First-principles data

formula & space group & functional & hole effective mass (harmonic mean over directions) [m_0] & KLuTe$_{2}$–KYTe$_{2}$ mixing energy (R$\bar{3}$m endmembers as reference) [meV/atom] \\
\hline
monoclinic K$_{3}$LuTe$_{6}$Y$_{2}$ & C2/m, #12 & r²SCAN+rVV10 & 0.346 & 0.743 \\